First-principles data

When BaMg2O3 [Immm] is calculated with r2SCAN, the hole polaron level above the VBM is 1.48 eV and the STH binding energy is 0.385 eV.
When V6FeSi [Pm-3, no. 200] is calculated with r2SCAN, the V/N is 12.6 Å^3/atom.
We ran r2SCAN on a Mo2Ga2C(0001) slab [P63/mmc, no. 194] and found that its energy of oxygen adsorption with the regularized-restored SCAN (r²SCAN) functional is -0.93 eV, its energy of nitrogen adsorption with the regularized-restored SCAN (r²SCAN) functional is -0.89 eV and its E_ads(N) − E_ads(O) (r2SCAN) is 0.041 eV.
We ran r2SCAN on the (10-1) surface of ZrFe2P12 [C2/c] and found that its adsorption energy of intact NH3 (r²SCAN) is -0.82 eV.
We ran the study of doping limits (r2SCAN+rVV10, against HSE06's band edges) on Cd2GeSe4 [I-4, no. 82] and found that its p-type doping limit above the VBM is 0.36 eV, its CBM energy minus n-type Fermi-level pinning energy is -0.05 eV and its doping limit (lesser of n-type and p-type) is -0.05 eV.
When Ca3AlN3 [P21/c, no. 14] is calculated with HSE06, the calculated direct band gap is 3.85 eV.
When a neutral vacancy on the Ag sublattice in Ag2InGaS4 [I-4, no. 82] is calculated with r2SCAN+rVV10, the total magnetic moment difference (cell with one vacancy minus perfect cell) is 0.00 μ_B.
We ran r2SCAN on YTi4N5 [Immm] and found that its shear modulus is 168 GPa and its elastic modulus (E) is 413 GPa.
We ran r2SCAN on GdCo5 [P6/mmm] and found that its maximum local magnetic moment is 7.30 μ_B, its magnetisation μ_0M is 0.10 T, its absolute DOS spin polarization at E_F is 80 % and its ferromagnetic stabilization energy relative to the lowest competing magnetic order is -63 meV per magnetic atom. Experiment gives it a saturation magnetisation of 0.364 T (CaCu5 type).
We ran r2SCAN+rVV10 on Pb27TiSn8Te36 [Pmm2, no. 25] and found that its ΔE_f is -0.44 eV atom⁻¹.
We ran PBEsol on GdNiBi [F-43m, no. 216] and found that its bulk modulus is 88 GPa.
When Mn5Rh6Al [Cmmm, no. 65] is calculated with r2SCAN, the elongation of the equilibrium crystal shape is 1.01, the equilibrium morphology flatness is 1.01, the mean specific surface energy of the Wulff polyhedron is 2.071 J/m^2, the formation energy ΔE_f for a 5 nm crystallite is -0.336 eV atom⁻¹ and the sphericity of the Wulff shape is 0.94.
We ran r2SCAN on a La3AuCl3(110) slab [I4132, no. 214] (remark: on the LaCl2 side of (110), next to La) and found that its r2SCAN activation energy for dissociation of adsorbed CH4 is 0.58 eV, its r2SCAN E_act for surface dissociation of CH4 (gas-phase initial state) is 0.397 eV, its r2SCAN energy of CH4 fragments coadsorbed on neighboring sites is -1.06 eV and its CH4 dissociation TS energy (r2SCAN) is 0.40 eV.
When GaZr7Mo8O32 [C2] is calculated with r2SCAN+U, the shear modulus is 111 GPa and the elastic modulus (E) is 290 GPa.
When Rb2PtAs2 [Cmcm, no. 63] is calculated with r2SCAN, the ΔE_f is -0.62 eV atom⁻¹.
When the (221) surface of NaSn3Te4 [Cmmm] is calculated with r2SCAN+rVV10, the γ_surf is 0.38 J/m^2.